At the HSE06 ΔSCF on r²SCAN+rVV10 geometries level, an Al atom (bonded to 2 C and Cl, and to O of the surface) of intact adsorbed AlMe2Cl on 4H-SiC(0001) with a monolayer of OH (one on each top Si site) (surface coverage 1.02 nm⁻²) (remark: not checked against measurements; an idealized termination) shows an Al 2p3/2 CLS (reference: Al bonded to 2 C and Cl in AlMe2Cl gas) of -2.36 eV.
According to DFT-PBEsol, perovskite SrTiO3 with 3 Sn for Ti in 8 formula units (one quasi-random cell, stress-free) (remark: not checked against measurements) has a total energy relative to the perovskite end members (0.625 SrTiO3 + 0.375 SrSnO3) of 36.3 meV per formula unit.
At the rev-vdW-DF2//r²SCAN+rVV10 level, Ni(111) slab, initially bare, with S surface coverage of 1.6 atoms per square nanometre (0.62 nm² supercell) (remark: its electronic state is in doubt; r2SCAN+rVV10 missed its lab check on level shifts) shows a WF of 5.40 eV and a change in work function from the unmodified surface of 0.05 eV.
At the RPBE//PBE0-D3(BJ) level, the gas-phase reaction Al(CH3CH(CH2)CH3)I2 → AlHI2 + CH3C(CH2)CH3 (remark: the same calculation in ωB97M-V missed its lab check on main-group barriers) shows an enthalpy barrier at 298 K for one step of 102.4 kJ mol⁻¹.